Calculated properties

Mn4AuC2As (P-6m2, #187), iron-on-manganese substitution (site 1 of 2), site fraction 1/16; r2SCAN meta-GGA; density of states within about 0.4 eV of the Fermi energy: 0.437 states/eV per atom; spin polarization around the Fermi energy: -15.58 %; net spin magnetisation per cell: 39.47 μ_B; maximum local spin moment: 2.807 μ_B
Sc8ZnPt15 (C2, #5); r2SCAN meta-GGA; density of states within about 0.4 eV of the Fermi energy: 0.257 states/eV per atom